Computed values

Within rev-vdW-DF2//r2SCAN+rVV10, the reaction aniline → C6H6N* + H* (by C-H scission) on NiSi(010) (bare, space group Pnma, shortest axis b) (1.13 nm² of surface per supercell) (remark: r2SCAN+rVV10 missed its lab check on barriers; the slab has a lower form) is found to have an activation barrier from the adsorbed state of 1.28 eV and a TS energy relative to separated reactants of -0.64 eV. Within optB88-vdW//r2SCAN+rVV10, the reaction O-H* + Si(nPr)(OMe)3 → O-Si(nPr)(OMe)2* + MeOH (Si(nPr)(OMe)3 = trimethoxy(propyl)silane) on TiN(111) surface with a full O monolayer at bulk-continuation N sites, one in three O present as O-H (0.93 nm² of surface per supercell) (remark: r2SCAN+rVV10 missed its lab check on barriers; includes a surface proton's move) is found to have an activation barrier from the adsorbed state of 1.02 eV.